Simulation summary

Compound & Space group & Case & Method & Result \\
\hline
D022 titanium trialuminide & - & (100) face, 5.8 Å thin film & PBE & average nearest-neighbour interatomic distance 2.723 Å; film thickness (nucleus to nucleus) 3.907 Å; separation of the closest pair of atoms 2.683 Å \\
FeCo$_{3}$ & No. 221 & (111) face, 8.0 Å thin film & r2SCAN & average nearest-neighbour interatomic distance 2.468 Å; film thickness (nucleus to nucleus) 6.173 Å; separation of the closest pair of atoms 2.462 Å \\
NbSiC2 & R3m & (11-20) surface, 9.6 Å film & PBEsol & average nearest-neighbour interatomic distance 1.907 Å; film thickness (nucleus to nucleus) 8.126 Å; separation of the closest pair of atoms 1.811 Å \\
CoAl3 & Pm-3m & (111) surface, 8.7 Å film & PBEsol & average nearest-neighbour interatomic distance 2.560 Å; film thickness (nucleus to nucleus) 6.746 Å; separation of the closest pair of atoms 2.501 Å \\
Ru$_{2}$Rh & No. 12 & (001) face, 6.1 Å thin film & r2SCAN & average nearest-neighbour interatomic distance 2.600 Å; film thickness (nucleus to nucleus) 4.354 Å; separation of the closest pair of atoms 2.597 Å \\
In$_{3}$P$_{2}$Sb & No. 156 & (11-20) face, 4.4 Å thin film & PBE & average nearest-neighbour interatomic distance 2.572 Å; film thickness (nucleus to nucleus) 3.293 Å; separation of the closest pair of atoms 2.515 Å \\
Al$_{3}$P$_{2}$As & - & (100)-oriented slab, ~8 Å slab cut parallel to {110} of the cubic parent structure, with N occupying the outermost As sites & PBEsol & average nearest-neighbour interatomic distance 2.191 Å; geometric thickness (center to center of the outermost atoms) 6.178 Å; nearest-neighbour distance from a substitution site to the rest of the slab 1.851 Å \\
roquesite (copper indium sulfide) & - & (110) face, 7.8 Å thin film & PBEsol & average nearest-neighbour interatomic distance 2.282 Å; film thickness (nucleus to nucleus) 6.239 Å; separation of the closest pair of atoms 2.185 Å \\